First-principles data

Task: estimate the DFT (PBE) result for tetragonal InCo₄Mn₂Sb [P4/mmm].
Answer: enthalpy of formation 0.0 eV/atom

Q: What does r²SCAN+rVV10 give for CsCuZrS3 [Cmcm]?
A: The enthalpy of formation is -1.5 eV/atom.

Q: What does DFT (r2SCAN) give for monoclinic Cd₂B₂O₅ (cadmium pyroborate) [Pc]?
A: The enthalpy of formation is -2.0 eV/atom.

Task: estimate the DFT (PBE) result for hexagonal SnMgLi [P6̄m2].
Answer: enthalpy of formation -0.2 eV/atom

Task: estimate the DFT (r2SCAN) result for monoclinic NiCs₃O₃ [P2₁/m].
Answer: enthalpy of formation -1.3 eV/atom

Task: estimate the r²SCAN+rVV10 result for orthorhombic NpCuFrTe₃ [Cmmm].
Answer: enthalpy of formation -1.0 eV/atom

Task: estimate the DFT (r2SCAN) result for triclinic GaFe₃BaS₇ [P1].
Answer: enthalpy of formation -0.9 eV/atom

Q: What does r²SCAN+rVV10 give for orthorhombic BaIBr (barium bromoiodide) [Pnma]?
A: The enthalpy of formation is -2.4 eV/atom.

Q: What does DFT (PBE) give for rhombohedral Mg₂NCl (magnesium nitride chloride) [R3̄m]?
A: The enthalpy of formation is -1.2 eV/atom.

Task: estimate the DFT (r2SCAN) result for orthorhombic RuYCa₂O₆ [Cmc2₁].
Answer: enthalpy of formation -2.6 eV/atom

Q: What does DFT (PBE) give for orthorhombic NbTaAs [Pnma]?
A: The enthalpy of formation is -0.4 eV/atom.

Task: estimate the DFT (r2SCAN) result for monoclinic MnZnGe₂N₄ [P2₁].
Answer: enthalpy of formation -0.4 eV/atom

Q: What does DFT (r2SCAN) give for V2MnB2 [P4/mbm]?
A: The enthalpy of formation is -0.7 eV/atom.

Q: What does DFT (r2SCAN) give for tetragonal Li₂PtF₆ (lithium hexafluoroplatinate(IV)) [P4₂/mnm]?
A: The enthalpy of formation is -2.4 eV/atom.

Q: What does r²SCAN+U+rVV10 give for rhombohedral RhO(OH) (rhodium oxyhydroxide) [R3m] (without spin polarization)?
A: The enthalpy of formation is -1.0 eV/atom.

Task: estimate the r²SCAN+U result for monoclinic Ba₂CrB₂O₆ [C2/m].
Answer: enthalpy of formation -2.9 eV/atom

Q: What does hybrid DFT (HSE06) give for rhombohedral RbCsO [R3m]?
A: The enthalpy of formation is -0.9 eV/atom.

Q: What does DFT (r2SCAN) give for orthorhombic Sc₂MgCl₆ [Fdd2]?
A: The enthalpy of formation is -2.1 eV/atom.

Q: What does DFT (r2SCAN) give for orthorhombic CuTm₂O₄ [Cmce]?
A: The enthalpy of formation is -3.1 eV/atom.

Q: What does r²SCAN+rVV10 give for orthorhombic Mn₄LiAsTe₃ [P222₁]?
A: The enthalpy of formation is -0.6 eV/atom.

Task: estimate the r²SCANh result for cubic SnHfBa₂O₆ [Fm3̄m].
Answer: enthalpy of formation -3.1 eV/atom

Q: What does DFT (PBE) give for orthorhombic SmSI [Pmmn]?
A: The enthalpy of formation is -1.8 eV/atom.

Task: estimate the r²SCAN+U result for orthorhombic Ni₂NaF₆ [Imm2].
Answer: enthalpy of formation -2.3 eV/atom

Task: estimate the DFT (r2SCAN) result for Ta3Re2Ge3C [P63/mcm].
Answer: enthalpy of formation -0.2 eV/atom